Computed values

NaLaCoWO6 (space group P21) / r2SCAN+U / calculated energy band gap: 2.86 eV
Ba2CuO2Cl (space group R-3m) / r2SCANh / calculated energy band gap: 3.50 eV
LiRhSi2O6 (space group C2/c) / DFT (r2SCAN) / calculated energy band gap: 2.19 eV
LuMnAl (space group P4122) / DFT (PBE) / calculated energy band gap: 0.00 eV
PbBi2O6 (space group P-31m) / r2SCAN+rVV10 / calculated energy band gap: 0.70 eV [measured: band gap 1.92 eV (PbSb2O6 type)]
K2PtI4Br2 (space group I4/mmm) / r2SCAN+rVV10 / calculated energy band gap: 0.50 eV
AgHgI3 (space group Cc) / hybrid DFT (HSE06) / calculated energy band gap: 2.22 eV
MgBe2Se3 (space group Cmc21) / hybrid DFT (HSE06) / calculated energy band gap: 4.37 eV